First-principles data

| Formula | Symmetry | Method | Remark | E_f [eV/atom] |
|---|---|---|---|---|
| SrAg4 | I4/mmm | LDA | doubtful: it includes the strain energy of another functional's geometry | -0.08 |